## NiSeS5F2 (P1, No. 1)
PET-MAD-S 1.6 (machine-learned potential) results
remark: doubtful: it includes the strain energy of another functional's geometry
energy relative to the composition-weighted average of NiS6F2 and NiSe6F2 in their P-1 forms: 0.344 meV per atom